Ag6SnBi (P4/mmm) was studied in TPSS, where its DOS near E_F (about ±0.4 eV) equals 0.283 states/eV per atom. Within DFT-LDA, V_Cu^× (4-fold site) in Cu7BiO12 (Im-3) (40-atom supercell) is found to have a DOS near E_F (about ±0.4 eV) of 0.589 states/eV per atom. Si substituting for In (site 3 of 6) in In3N2P (P3m1) (1 in 18) was studied in optPBE-vdW, where its DOS near E_F (about ±0.4 eV) equals 0.074 states/eV per atom. Within DFT-LDA, V_Sc^× in Y2ScCu3 (P4/mmm) (24-atom supercell) is found to have a DOS near E_F (about ±0.4 eV) of 0.795 states/eV per atom. Within SG4, P_Si (next to 3 C) in Ge2SiC (Pm) (1 in every 6 substituted) is found to have a DOS near E_F (about ±0.4 eV) of 0.118 states/eV per atom. Vac_Mo^× in V3Mo2Rh (P4/mmm) (24-atom supercell) was studied in GGA-PBEsol, where its DOS near E_F (about ±0.4 eV) equals 1.007 states/eV per atom. Within GGA-PBEsol, V_Sc^× in Sc2MnAgC (P4/mmm) (30-atom supercell) (remark: not the ground state; doubtful: the cells may be in different spin or electronic states, so their differences needn't come from the stated change) is found to have a DOS near E_F (about ±0.4 eV) of 0.749 states/eV per atom, a spin polarization ratio near the Fermi energy of -9.24 %, a net spin magnetic moment per cell of 3.88 μB and a maximum site-projected spin moment of 2.117 μB. Pt_Ta (site 3 of 3) in TaSe2 (P-6m2) (25% Pt doping) was studied in optPBE-vdW, where its DOS near E_F (about ±0.4 eV) equals 0.700 states/eV per atom. In substituting for Ag in BaLa3Ag4 (P4/mmm) (1 in 16) was studied in HSE12s, where its DOS near E_F (about ±0.4 eV) equals 0.768 states/eV per atom. La2Rh4Ga3Al (C222) was studied in r²SCAN, where its DOS near E_F (about ±0.4 eV) equals 0.519 states/eV per atom. Pa (I4/mmm) was studied in GGA-PBEsol, where its DOS near E_F (about ±0.4 eV) equals 2.312 states/eV per atom. Within r²SCAN+D3(BJ), Vac_V^× in VF3 (Pm-3m) (32-atom supercell) is found to have a DOS near E_F (about ±0.4 eV) of 0.313 states/eV per atom, a spin polarization ratio near the Fermi energy of 100 %, a net spin magnetic moment per cell of 11 μB and a maximum site-projected spin moment of 1.735 μB.